DFT results

Q: What does r2SCAN give for Al2InPd5 (I4/mmm)?
A: The PDOS(E_F) of palladium 4d orbitals per eV per atom of Pd is 0.24, the PDOS(E_F) of indium 5s orbitals per eV per atom of In is 0.14, the PDOS(E_F) of indium 5p orbitals per eV per atom of In is 0.29 and the PDOS(E_F) of aluminum 3p orbitals per eV per atom of Al is 0.39.

Task: estimate the r2SCAN+rVV10 result for GaLa3P (C2/m).
Answer: PDOS(E_F) of lanthanum 5d orbitals per eV per atom of La 0.79, PDOS(E_F) of lanthanum 4f orbitals per eV per atom of La 0.071, PDOS(E_F) of gallium 4s orbitals per eV per atom of Ga 0.015, PDOS(E_F) of gallium 4p orbitals per eV per atom of Ga 0.54 and PDOS(E_F) of phosphorus 3p orbitals per eV per atom of P 0.11

Task: estimate the r2SCAN result for CuPd8P2 (C2/m).
Answer: PDOS(E_F) of palladium 4d orbitals per eV per atom of Pd 0.30, PDOS(E_F) of copper 3d orbitals per eV per atom of Cu 0.27 and PDOS(E_F) of phosphorus 3p orbitals per eV per atom of P 0.46

Task: estimate the r2SCAN result for RuW2Ta2 (I4/mmm).
Answer: PDOS(E_F) of tantalum 5d orbitals per eV per atom of Ta 0.65, PDOS(E_F) of tungsten 5d orbitals per eV per atom of W 0.35 and PDOS(E_F) of ruthenium 4d orbitals per eV per atom of Ru 0.99

Task: estimate the r2SCAN result for SnZnAg (C2/m).
Answer: PDOS(E_F) of silver 4d orbitals per eV per atom of Ag 0.040, PDOS(E_F) of zinc 3d orbitals per eV per atom of Zn 0.008, PDOS(E_F) of tin 5s orbitals per eV per atom of Sn 0.087 and PDOS(E_F) of tin 5p orbitals per eV per atom of Sn 0.41

Task: estimate the r2SCAN result for Ca8MgRh2 (C2/m).
Answer: PDOS(E_F) of calcium 3d orbitals per eV per atom of Ca 0.49 and PDOS(E_F) of rhodium 4d orbitals per eV per atom of Rh 0.22

Task: estimate the r2SCAN result for FeZr3 (Pnma).
Answer: PDOS(E_F) of zirconium 4d orbitals per eV per atom of Zr 0.83 and PDOS(E_F) of iron 3d orbitals per eV per atom of Fe 0.64

Q: What does r2SCAN give for La2AuGa4Al3 (P-4m2)?
A: The PDOS(E_F) of lanthanum 5d orbitals per eV per atom of La is 0.32, the PDOS(E_F) of lanthanum 4f orbitals per eV per atom of La is 0.10, the PDOS(E_F) of gold 5d orbitals per eV per atom of Au is 0.056, the PDOS(E_F) of gallium 4s orbitals per eV per atom of Ga is 0.036, the PDOS(E_F) of gallium 4p orbitals per eV per atom of Ga is 0.18 and the PDOS(E_F) of aluminum 3p orbitals per eV per atom of Al is 0.11.

Q: What does r2SCAN give for Ir8Mg (I4/mmm)?
A: The PDOS(E_F) of iridium 5d orbitals per eV per atom of Ir is 0.85.

Q: What does r2SCAN give for W3V13 (Amm2)?
A: The PDOS(E_F) of vanadium 3d orbitals per eV per atom of V is 1.38 and the PDOS(E_F) of tungsten 5d orbitals per eV per atom of W is 0.60.

Q: What does r2SCAN give for Cu2La2AsO2S (P4mm)?
A: The PDOS(E_F) of sulfur 3p orbitals per eV per atom of S is 0.15.

Task: estimate the r2SCAN result for AlPd4NiAs (P4/mmm).
Answer: PDOS(E_F) of nickel 3d orbitals per eV per atom of Ni 0.24, PDOS(E_F) of palladium 4d orbitals per eV per atom of Pd 0.11, PDOS(E_F) of aluminum 3p orbitals per eV per atom of Al 0.090, PDOS(E_F) of arsenic 4s orbitals per eV per atom of As 0.010 and PDOS(E_F) of arsenic 4p orbitals per eV per atom of As 0.25